First-principles data

Compound; Symmetry; System; Method; Remark; Result
HfSiC2; P63mc; +1.6% biaxial strain in the (0001) plane; PBEsol; without LO-TO splitting; top zone-centre optical mode 831 cm⁻¹
HfWO5; I4mm; at 8 GPa; PBE; -; volume per atom 18.4 Å^3/atom